{"formula": "monoclinic ZrO2", "sg": "#14", "case": "pair made of substitutional Ca on the Zr site and substitutional Si on the Zr site, charge -1, spin 1/2, about C1 symmetry, nucleus: Zr with 7 O at 2.07 to 2.28 Å, 2.18 Å from the atom with the most spin", "xc": "PBEsol on HSE06 geometries", "remark": "this charge is never the stable one; the isotropic part lacks core polarization", "axial ⁹¹Zr hyperfine coupling b (A∥ = a + 2b) [MHz]": -2.01}
{"formula": "ordered Hf0.5Zr0.5O2", "sg": "#7", "case": "pair made of substitutional Ga on the Hf site and substitutional Ti on the Hf site, polar orthorhombic phase, Hf and Zr in alternate (001) planes, charge 0, spin 1/2, about C1 symmetry, nucleus: Zr with 7 O at 2.03 to 2.29 Å, 3.53 Å from the atom with the most spin", "xc": "DFT-HSE06", "remark": "hardly checked against measurements for such a metal; a lower, rearranged state exists; the isotropic part lacks core polarization", "axial ⁹¹Zr hyperfine coupling b (A∥ = a + 2b) [MHz]": -0.48}